DFT results

| Formula | Symmetry | Case | Functional | Result |
|---|---|---|---|---|
| Al₂C | P6₃/mmc, hexagonal | - | DFT-HSE06 | calculated least direct gap 1.16 eV |
| BeHgS₂ | I-42d, tetragonal | - | AMSET without the carriers' screening of phonons (r2SCAN's bands fitted to HSE06's, with spin-orbit coupling) | mobility of electrons at 600 K by AMSET 31 cm²/(V s); peak power factor with electrons at 600 K by AMSET 2.6 μW/(cm K²); Seebeck coefficient with 10¹⁹ electrons per cm³ at 600 K by AMSET -219 μV/K; peak figure of merit with electrons at 600 K for an assumed lattice 0.13; mobility of electrons at 600 K by AMSET along the second-best axis 34 cm²/(V s); rate at which polar phonons scatter electrons in the pure crystal at 600 K 191.0 per ps |
| Li₂GeO₃ | Cmc2₁, orthorhombic | temperature: 1000 | Boltzmann equation in r2SCAN | mean width of the phonons, as a share of their frequency, at 1000 K by the Boltzmann equation in r2SCAN 7.77 % |
| Sr3ZnPtO6 | R-3c | (01-12) surface | r2SCAN+rVV10 | surface energy 1.41 J/m² |